When a (110)-oriented Sn₂Er₂O₇ pyrochlore surface is calculated with band alignment in G0W0 (on r²SCAN's bands) (remark: a learned potential puts a cut that couldn't be used 0.46 J/m² lower; 4f levels left out), the G0W0 ionization potential is 7.33 eV, the depth of the G0W0 quasiparticle conduction band edge below the vacuum level is 2.15 eV, the CBM energy above the H⁺/H₂ redox level at pH 7 (G₀W₀) is 1.87 eV, the OER overpotential χ(O₂) supplied by the G₀W₀ valence band edge at pH 7 is 2.08 eV and the limiting driving force for water splitting at pH 7 on the most stable surface (G0W0) is 1.87 eV.
When a (011)-oriented IrVHf surface in #63 is calculated with r2SCAN, the surface energy is 2.70 J/m^2.
We ran r2SCAN on a neutral Cu monovacancy (V(Cu)) in PdCuKSe₅ in #11 and found that its ΔM_tot per vacancy is 0.00 Bohr magnetons.
When Ba5P4 in Cmce is calculated with r²SCAN+rVV10, the shear modulus G is 20 GPa and the tensile modulus is 51 GPa.
We ran HSE06 on V₆Fe₄Ca₃O₂₄ in #2 and found that its theoretical band gap is 3.76 eV.
When In2Ti2O7 in Fd-3m (element: O) is calculated with r²SCAN, initial state alone, the mean O 1s core-electron binding energy (CEBE) neglecting final-state effects is 526.91 eV and the largest initial-state O 1s core-level shift between any two sites is 1.67 eV.
When a (100)-oriented Ruddlesden–Popper In₂La₂BaO₇ surface is calculated with r2SCAN, the surface energy is 1.17 J/m^2.
We ran r²SCAN+rVV10 on a neutral Se monovacancy (V(Se)) in wurtzite-stannite SnHgAg₂Se₄ (Se-rich growth conditions) and found that its ΔEf is 1.29 eV.
When GaLaTe₂ in #11 is calculated with HSE06+D3, the volume is 27.7 Å³/atom.
We ran r²SCAN+rVV10 on interstitial B in MgCd3Te4 in P-43m and found that its ΔV on adding one B atom is 20.3 Å³ and its ΔM_tot of the cell on adding one B atom is 1 Bohr magnetons.
We ran HSE06 on a neutral O monovacancy (V(O)) in wolframite-type NbScO₄ and found that its neutral vacancy formation energy E_f for the highest-electronegativity element is 5.94 eV and its ΔM_tot per vacancy is 0.00 Bohr magnetons.
When a neutral Se vacancy in Mg2SnSe4 in Pnma (Se-rich) is calculated with r2SCAN, the ΔEf is 1.41 eV.